Calculated properties

threefold-coordinated Ge atom with one dangling bond and three Ge neighbours, near the interface between GeO2 and Ge(001), 1.5 Å into the Ge from interface 2, total charge 0, reaction: Ge-H + HF → Ge-F + H2 by HSE06 (remark: one path at one site in one model; the reactants have a lower arrangement; not checked against measurements) -> relative energy of the initial configuration (zero: neutral passivated defect alone + gaseous HF) 0.10 eV
•Ga≡N3 defect near the interface of SiO2 on polar-face GaN, 0.7 Å into the GaN from interface 1, the Ga face, (0001), of GaN against SiO2, total charge 0, reaction: among the atoms of Ga-H + HF, a step that breaks Ga-H and F-H and forms Ga-F, Ga-H and H-H by RPBE (remark: one path at one site in one model; an end point may not be fully relaxed; the path dips below its start; not checked against measurements) -> relative energy of the initial configuration (zero: neutral passivated defect alone + gaseous HF) -0.21 eV